The (0001) surface of η-Hf3N2 (space group R-3m) was studied in the study of adsorption in HSE06 (starting from r2SCAN's structures), where its adsorption energy of H by HSE06 equals -1.51 eV.

Within r2SCAN+rVV10, Ba4AsBr5 (space group Immm) is found to have a computed band gap of 1.7 eV.

SnTl2Te3 (space group Pnma) was studied in HSE, where its computed least direct gap equals 1.12 eV and its computed band gap with spin-orbit coupling equals 0.66 eV.

Within r2SCAN+rVV10, Ni4Li3SbO8 (space group C2/m) is found to have a magnetic moment of 0.2 μB/atom.

Ca3Pt4Al7 (space group Immm) was studied in r²SCAN, where its shear modulus equals 50 GPa and its Young's modulus equals 123 GPa.

A (001) slab of Zr2SiAs3 (space group P-4m2) was studied in RPBE, where its adsorption energy of H by RPBE equals -0.19 eV.

Sc4C2Se (space group Cmcm) was studied in r²SCAN, where its volume equals 16 Å³/atom.

CuGd2 (space group I4/mmm) was studied in r²SCAN, where its bulk modulus equals 54 GPa.

Within r²SCAN, Ti4N (space group Pm-3m) is found to have a shear modulus of 89 GPa and a Young's modulus of 226 GPa.

Within HSE06 with spin-orbit coupling where it matters, at 300 K, Al2SrTe4 (space group I422) is found to have a density-of-states mass of the holes in HSE06 of 0.68 mₑ.

CrB-type RuTh was studied in r²SCAN, where its volume equals 22 Å³/atom.

RhNbTe5 (space group Cmcm) was studied in r2SCAN+rVV10, where its bulk modulus equals 40 GPa.